cassiterite (SnO₂), nitrogen substitutional on oxygen by HSE06 hybrid DFT (remark: N_O(+5) can rearrange into a lower defect; N_O(+5) may not be converged; the host may rearrange around N_O(+5)) -> net spin magnetic moment ms at defect charge +5 0 Bohr magnetons
cristobalite-like BPO₄, boron-site vacancy by HSE06 hybrid DFT -> (3-/2-) charge transition level above the VBM 4.64 eV, (3-/2-) charge transition level below the CBM 4.88 eV
LiSr2Al(CN2)4 (C2/c), (11-1) surface, ending in LiAl over 3 N by r2SCAN meta-GGA -> filled surface-state position with respect to the VB maximum 0.80 eV, mean in-plane tensile surface stress -0.8 N/m
A15 V₃Ni, dilute-limit Al incorporation by r2SCAN meta-GGA (remark: it replaces Ni; with a chemical potential of -0.68 eV for the replaced atom) -> solution energy relative to the elemental solute -0.70 eV
Al2 Cu2 Se1 Te3 (C2), erbium substitutional on copper by r2SCAN+rVV10 with HSE06 band edges (remark: further charges may be stable; 4f levels left out) -> (0/2+) charge transition level above the VBM 1.01 eV, (0/2+) charge transition level below the CBM 1.03 eV, (2-/0) charge transition level above the VBM 1.99 eV, (2-/0) charge transition level below the CBM 0.06 eV
MgTe₀.₁₀₄Se₀.₈₉₆ (P6₃mc), configurationally random alloy by r2SCAN+rVV10 -> formation energy -1.40 eV/atom
CuAsO4 (C2/m), As vacancy, in equilibrium with the phases into which the crystal would decompose by r2SCAN+rVV10 with HSE06 band edges (remark: further charges may be stable) -> defect formation energy at the valence band maximum (q = +1) 3.57 eV, defect formation energy at the valence band maximum (q = 0) 4.46 eV, defect formation energy at the valence band maximum (q = -1) 6.04 eV
Cu1 I1 (P4/nmm) by r2SCAN+rVV10 -> exfoliation energy (E_exf) 16.7 meV/Å^2, exfoliation energy E_exf 69 meV per atom, single-layer ionization energy (IE) 4.90 eV, electron affinity of the monolayer 2.30 eV